[PET-OMat-S (machine-learned potential)] ordered Ge1.5Si1.5N4 [Pm]: enthalpy of formation = -0.62 eV/atom
[DFT (PBE)] ordered Ge0.5Si0.5O2 [I41md]: calculated energy gap = 3.09 eV
[HSE06@PBE] BiSb3SeTe5 [Cm] (remark: doubtful: the gap is so narrow that the bands may be crossed or inverted): calculated lowest direct bandgap = 0.035 eV
[MS2] CdScS2Cl [P2/m], on the lattice of CdGaS2Cl: calculated energy gap = 1.21 eV
[DFT-LDA] AlB3N4 [P-6m2]: atomic volume = 10.0 Å^3/atom
[DFT (PBEsol)] strontium hydride chloride (SrHCl) [P4/nmm]: calculated lowest direct bandgap = 3.863 eV
[MACE-MPA-0 (machine-learned potential)] ordered AlP0.5As0.5 [P-4m2], on the lattice of Ga2PAs: frequency of the lowest Γ-point optical mode (negative values denote imaginary frequencies) = 128.9 cm^-1
[SevenNet-0 (machine-learned potential)] Fe2Co2Ni [R3m] (remark: without LO-TO splitting): highest Γ-point phonon frequency = 309 cm^-1